Calculated properties

Formula	Symmetry	Theory	Volume [Å^3/atom]
GaAlPAs	Cm	DFT (PBEsol)	21.5